DFT results

transition-state theory on HSE06-D3(BJ)//r²SCAN+rVV10 run on amorphous SiO2 surface bearing 4.1 OH groups per nm², dicarbonyl(cyclopentadienyl)cobalt adsorbed on a full inhibitor layer of bis(dimethylamino)dimethylsilane (bound by SiMe2(NMe2)2 + H* → SiC4H12N* + C2H7N; 2.1 per nm²), less one molecule per cell,, 1.45 nm² surface unit cell, gas-phase pressure of 10 Pa (remark: not checked against measurements; one patch of a glass that a learned potential made; the reference layer relaxed to a lower form; the slab has a lower form; with estimated vibrations) finished: log10(θ) at adsorption-desorption equilibrium for the intact molecule, 250 °C, reactions ignored = -7.4
transition-state theory on HSE06-D3(BJ)//r²SCAN+rVV10 run on amorphous HfO2 surface bearing 6.7 OH groups per nm², MoCl5 adsorbed on a full inhibitor layer of acetylacetone (enol) (bound by Hacac + OH* → C5H7O2* + H2O; 3.3 per nm²), 1.19 nm² surface unit cell, gas-phase pressure of 10 Pa (remark: not checked against measurements; an electron may have moved between the precursor and the surface; its electronic state is in doubt; one patch of a glass that a learned potential made; the adsorbed precursor is ionized, so this holds only at about one per cell; with estimated vibrations) finished: log10(θ) at adsorption-desorption equilibrium for the intact molecule, 400 °C, reactions ignored = -6.8
transition-state theory on rev-vdW-DF2//r²SCAN+rVV10 run on Ru(0001) surface covered by a quarter monolayer of oxygen on hcp sites in a (2×2) pattern, bis(ethylcyclopentadienyl)ruthenium adsorbed on a full inhibitor layer of butanethiol (bound by BuSH → C4H9S* + ½ H2; 5.7 per nm²), 1.76 nm² surface unit cell, gas-phase pressure of 10 Pa (remark: not checked against measurements; with estimated vibrations) finished: log10(θ) at adsorption-desorption equilibrium for the intact molecule, 250 °C, reactions ignored = -10.9
transition-state theory on rev-vdW-DF2//r²SCAN+rVV10 run on bare W(110), bis(ethylcyclopentadienyl)ruthenium adsorbed on a full inhibitor layer of butanethiol (bound by BuSH → C4H9S* + ½ H2; 6.1 per nm²), 1.48 nm² cell, gas at 10 Pa (remark: not checked against measurements; with estimated vibrations) finished: log10(θ) at adsorption-desorption equilibrium for the intact molecule, 250 °C, reactions ignored = -11.3
transition-state theory on rev-vdW-DF2//r²SCAN+rVV10 run on TiN (100), bare, tricarbonyl(trimethylenemethane)ruthenium adsorbed on a full inhibitor layer of 1,3-dimethylimidazol-2-ylidene (bound by IMe → C5H7N2* + ½ H2; 3.4 per nm²), 1.78 nm² surface unit cell, gas-phase pressure of 10 Pa (remark: not checked against measurements; its electronic state is in doubt; with estimated vibrations) finished: log10(θ) at adsorption-desorption equilibrium for the intact molecule, 250 °C, reactions ignored = -8.8
transition-state theory on rev-vdW-DF2//r²SCAN+rVV10 run on bare copper(111), (2,4-dimethylpentadienyl)(ethylcyclopentadienyl)ruthenium adsorbed on a full inhibitor layer of aniline (bound by aniline → C6H6N* + ½ H2; 5.4 per nm²), less one molecule per cell,, 1.48 nm² surface unit cell, gas-phase pressure of 10 Pa (remark: not checked against measurements; with estimated vibrations) finished: log10(θ) at adsorption-desorption equilibrium for the intact molecule, 250 °C, reactions ignored = -10.5